Computed values

r2SCAN gives Ti8InBi2 (C2/m) a largest spin moment within a sphere of 1.14 μB.

r2SCAN gives Ge4La2PdPt (Amm2, #38) a colour CIELAB (L*) of 75, a colour CIELAB (a*) of -1, a colour CIELAB (b*) of 3 and a colour CIELAB (C*) of 3.

r2SCAN predicts that MnNb2Se4 (C2/m, #12) has a volume of 20.5 Å³ per atom.

r2SCAN predicts that Al10Ru2Y (Cmcm, #63) has a reflectance (450 nm) of 57 %, a reflectance (550 nm) of 59 %, a reflectance (633 nm) of 59 % and a reflectance (650 nm) of 58 %.

HSE06 predicts that Bi2OF4 (C2/c) has a calculated band gap of 5.69 eV.

r2SCAN predicts that RbB3O5 (rubidium triborate) (P212121, #19) has an energy above hull of 1 meV/atom, a cohesive energy of 6.30 eV/atom and a density of 2.86 g/cm³.

r2SCAN gives Cs2Na2IrO4 (C2/m) a Curie Weiss temperature of -46 K.

r2SCAN gives TbMgSn (I4/mmm) an electrons per atom (filled shells, Tb 5d) of 2.3, a band centre from the Fermi level (filled shells, Tb 5d) of -1.72 eV, an electrons per atom (filled shells, Sn 5s) of 1.5, a band centre from the Fermi level (filled shells, Sn 5s) of -7.45 eV, an electrons per atom (filled shells, Sn 5p) of 3.5 and a band centre from the Fermi level (filled shells, Sn 5p) of -2.09 eV.

r2SCAN gives CoZn4 (I4/m, #87) a colour CIELAB (L*) of 82, a colour CIELAB (a*) of 2, a colour CIELAB (b*) of -3 and a colour CIELAB (C*) of 3.

r²SCAN shifted to the HSE06 gap predicts that NaAlSbH (R-3m) has a calculated onset above band gap of 0.63 eV, an onset of direct absorption at 10 per μm of 3.15 eV, a direct absorption at 589 nm of 0.00 per μm and an efficiency of an ideal solar cell 0.5 μm thick by direct absorption of 5.6 %.

r2SCAN gives In3PdSr2 (P63/mmc, #194) an elastic constant (C11) of 84.1 GPa, an elastic constant (C12) of 30.7 GPa, an elastic constant (C13) of 31.1 GPa, an elastic constant (C33) of 103 GPa and an elastic constant (C44) of 29.8 GPa.

r2SCAN gives In8La2Mg (P4/mmm, #123) a states at the Fermi level per eV per atom of its element (La 5d) of 0.52, a states at the Fermi level per eV per atom of its element (La 4f) of 0.12, a states at the Fermi level per eV per atom of its element (In 5s) of 0.081 and a states at the Fermi level per eV per atom of its element (In 5p) of 0.31.

r2SCAN predicts that Ag3Zn5 (Cmmm, #65) has an elastic constant (C44) of 4.5 GPa, an elastic constant (C55) of 67.3 GPa and an elastic constant (C66) of 65.1 GPa.

r2SCAN predicts that LaNiPdSi2 (I-4m2) has an interband ε2 (0.5 eV) of 55, an interband ε2 (0.75 eV) of 35, an interband ε2 (1 eV) of 22, an interband ε2 (1.25 eV) of 14, an interband ε2 (1.5 eV) of 11 and an interband ε2 (2 eV) of 9.5.

r2SCAN gives Mo5Nb5W2 (C2/m, #12) a states at Fermi level with spin-orbit coupling of 0.51 per eV per atom.

HSE06 gives C8H12O8Si (P-421c, #114) a calculated band gap of 6.52 eV.

r2SCAN predicts that Ir3PdSi4Sr2 (P-4m2, #115) has a mean Bader charge (Sr) of 1.38 e, a mean Bader charge (Ir) of -1.73 e, a mean Bader charge (Pd) of -0.66 e and a mean Bader charge (Si) of 0.77 e.

r²SCAN+rVV10 predicts that C9H14N4NiS4 (P-1, #2) has an electrons per atom (filled shells, Ni 3d) of 8.6, a band centre from the valence band top (filled shells, Ni 3d) of -1.25 eV, an electrons per atom (filled shells, C 2p) of 2.7, a band centre from the valence band top (filled shells, C 2p) of -5.88 eV, an electrons per atom (filled shells, N 2p) of 3.3 and a band centre from the valence band top (filled shells, N 2p) of -5.24 eV.

r²SCAN+U gives Ca6MnO8 (Fm-3m, #225) a field gradient Vzz (Ca) of 3.94 ×10²¹ V/m², a field gradient's asymmetry (Ca) of 0.55, a quadrupole coupling size (Ca) of 3.89 MHz, a highest NQR line (Ca) of 0.807 MHz and a field gradient Vzz (Mn) of 0.00 ×10²¹ V/m².

r2SCAN predicts that CaHfZn2 (P4/mmm, #123) has a states at the Fermi level of 0.38 per eV per atom.

r²SCAN+rVV10 shifted to the HSE06 gap predicts that C6H4Ag2N4 (P21/c) has an onset of direct absorption at 1 per μm of 3.63 eV, a calculated onset above band gap of 0.21 eV, an onset of direct absorption at 10 per μm of 3.91 eV, a direct absorption at 589 nm of 0.00 per μm and an efficiency of an ideal solar cell 0.5 μm thick by direct absorption of 0.9 %.

r²SCAN+rVV10 predicts that PbSr3Te4 (Pmmm, #47) has an electrons per atom (filled shells, Pb 6s) of 2.0, a band centre from the valence band top (filled shells, Pb 6s) of -7.12 eV, an electrons per atom (filled shells, Pb 6p) of 1.7, an electrons per atom (filled shells, Te 5s) of 1.8, a band centre from the valence band top (filled shells, Te 5s) of -9.84 eV and an electrons per atom (filled shells, Te 5p) of 5.2.

r²SCAN+U predicts that BaK2MnO8V2 (P-3m1, #164) has a shear modulus of 37.7 GPa, a Young's modulus of 96.4 GPa, a Poisson ratio of 0.28, a density of 4.00 g/cm³, a hydrostatic bulk modulus of 73.1 GPa and a universal anisotropy index of 0.24.

r²SCAN+rVV10 gives S4TaZr (C2/m, #12) an absorption of a small sphere in water (400 to 700 nm) of 16 μm²/μm³ and an absorption of a small sphere in water (700 to 1350 nm) of 8.6 μm²/μm³.